DFT results

| Compound | Space group | System | Functional | Mean tensile surface stress averaged over directions [N/m] |
|---|---|---|---|---|
| (1 1 0) Bi3TiO7 surface | C222_1 | terminated by a half layer of O, with 2 O beneath and, on the other side, terminated by a half layer of O, with O and O beneath | DFT (r2SCAN) | -1.0 |
| (2 0 1) Y3SeO7 surface | C222_1 | O-terminated, with Se beneath and, on the other side, O-terminated, with Y beneath | DFT (r2SCAN) | 0.5 |
| (20-21) Yb4Mg3H14 surface | P-62m | terminated by 4 H (out of 5 H), with H beneath and, on the other side, terminated by H (out of 5 H), with H beneath | DFT (r2SCAN) | 1.0 |
| Sc5SiO5 | C2/m | (20-1) surface, ending in Sc2O3 over Sc and, on the other side, ending in Sc over O | DFT (r2SCAN) | 2.9 |
| (1 0 0) Ti3SiN4 surface | Pm-3m | TiSiN2-terminated, with Ti2N2 beneath and, on the other side, Ti2N2-terminated, with TiSiN2 beneath | DFT (r2SCAN) | 6.4 |
| TiW3N4 | Pm-3m | (111) surface, ending in N (out of 4 N) over TiW3 and, on the other side, ending in 3 N (out of 4 N) over TiW3 | DFT (r2SCAN) | 3.7 |
| Fe3N2 | Pbcm | (001) surface, ending in Fe over N and, on the other side, ending in FeN over Fe | DFT (r2SCAN) | -0.9 |